Computed values

| Crystal | Symmetry | Case | Theory | Remark | Result |
|---|---|---|---|---|---|
| 4H-silicon carbide | P6_3mc, no. 186 | vacancy–Bi complex (v_Si–Bi_Si), lowest-energy structure on the migration pathway | DFT (PBEsol) | a rival form or path lies close; not checked against measurements | relaxation volume of the defect with charge -2, electron chemical potential at the VBM 4.6 Å3; defect relaxation volume in charge state -2 at E_F = E_CBM 4.3 Å3 |
| an isolated pair of neutral Sn and Ta atoms | - | lowest electronic state found, relative to the separate atoms | scalar-relativistic ωB97M-V | not checked against measurements | E_int at R = 0.4 Å 8075.4 eV; E_int at R = 0.45 Å 5562.1 eV; E_int at R = 0.5 Å 3945.6 eV; E_int at R = 0.6 Å 2142.3 eV; E_int at R = 0.7 Å 1226.4 eV; E_int at R = 0.8 Å 720.6 eV |
| the aqueous cleavage of the Si-H bond of SiH-H on an edge of a ten-atom cage cut from silicon and capped with H, as on a (100) face (a cluster model of silicon) by water | - | 3 further explicit waters, in pure water, direct path with no adduct | ωB97M-V/C-PCM//B3LYP-D4 | this method missed its lab check | Gibbs free energy of association of the separated reactants into the reactant complex at 25 °C 29.8 kJ mol⁻¹; G(TS) − ΣG(isolated reactants) at 25 °C for Si–O formation and Si–H scission with transfer of 4 H 144.4 kJ mol⁻¹; Gibbs free energy of the product complex relative to the separated reactants at 25 °C -29.6 kJ mol⁻¹ |
| vacant O site in amorphous Ga–Zn oxide (Ga:Zn = 2:1) | - | independent structural model 5 with 168 atoms | DD-PBE0 + transition-state theory with r2SCAN prefactors | a learned potential made the glass; not checked against measurements; a lower path may be missing | log10 of the defect diffusion coefficient in cm²/s at 100 °C, with the Fermi level at the CBM and trapping at charge 0 -42.0; log10 of the defect diffusion coefficient in cm²/s at 200 °C, with the Fermi level at the CBM and trapping at charge 0 -33.4; log10 of the defect diffusion coefficient in cm²/s at 300 °C, with the Fermi level at the CBM and trapping at charge 0 -27.8; log10 of the defect diffusion coefficient in cm²/s at 400 °C, with the Fermi level at the CBM and trapping at charge 0 -23.8 |
| Al-terminated theta-CuAl2(110) joined to Al2-terminated theta-CuAl2(110) through 8.2 × 10¹⁴ atoms cm⁻² of chlorine | - | stack order bottom → top, close-packed rows ∥ | r2SCAN + Landauer transport | this method missed its lab check on sharp joins of pure metals; an idealized interface; tunneling, so only an order of magnitude | Sharvin-corrected specific resistance 267 fΩ m²; average probability of electron reflection 99.6 %; Landauer conductance per unit area 0.003728 ×10¹⁵ S/m² |
| stack of α-In2Se3 (fourfold side down), α-In2Se3 (fourfold side up) and α-In2Se3 (fourfold side down) (bottom to top) in AbBcA BaCcB CaAbC stacking | - | stacking listed bottom to top, anions in uppercase | HSE06 on r2SCAN+rVV10 geometries | not checked against measurements | VBM vs. upper vacuum level (at 0.30 of Γ→M) -6.896 eV; layer 1 contribution to the VBM (layers counted from the bottom) 54 %; layer 2 contribution to the VBM (layers counted from the bottom) 46 %; layer 3 contribution to the VBM (layers counted from the bottom) 0.00 %; vacuum-aligned CBM at the Gamma point (top-side vacuum reference) -5.700 eV; layer-projected weight of the conduction band minimum (CBM) on layer 1 from the bottom 12 % |
| indium zinc oxide (amorphous, 1 In per 3 Zn) | - | Zn atom (bonded to 4 O at 1.95 to 2.02 Å) (the higher in coupling of 2 such), no defects, quench #2 | LAK on r2SCAN geometries | such values missed their lab check; a learned potential made the glass | nuclear quadrupole coupling constant C_Q of ⁶⁷Zn -12.0 MHz |
| a-In–Ga–Zn–O with cation ratio In:Ga:Zn = 2:2:1 | - | O atom (bonded to 3 In and 1 Zn at 2.06 to 2.19 Å), no defects, quench #5 | LAK on r2SCAN geometries | such values missed their lab check; a learned potential made the glass; the sign means little, as η is near 1 | ¹⁷O quadrupole coupling constant (C_Q) -2.55 MHz |
| reaction Ti(N(CH3)2)3(NH2)(Cp)* → Ti(HN(CH3)2)(N(CH3)2)2Cp(NH)* on N/Ti-terminated TiN(100) | - | - | optB88-vdW//rev-vdW-DF2 | the same calculation in rev-vdW-DF2 missed its lab check; further bonds break past the saddle | forward activation barrier from the adsorbed reactant 1.33 eV |
| IrCp adsorbed on Ir(111) | - | - | RPBE//rev-vdW-DF2 | the same calculation in rev-vdW-DF2 missed its lab check | formation energy, ΔE_form, using solid Ir, CH4 gas and H2 gas as references 6.06 eV |
| gaseous GeHEt3⁺ | - | doublet, cation of: triethylgermane | ωB97X-D3(BJ) | - | widest C–Ge–H angle 116 degrees |
| MoCl5* on Mo(321) | - | - | detailed balance with unit sticking on optB88-vdW//rev-vdW-DF2 | the same calculation in rev-vdW-DF2 missed its lab check on binding energies; some starts fell apart, so it may be short-lived | log10 of the desorption rate constant in s⁻¹ at 200 °C -54.4; log10 of the desorption rate constant in s⁻¹ at 300 °C -41.8; log10 of the desorption rate constant in s⁻¹ at 400 °C -32.9 |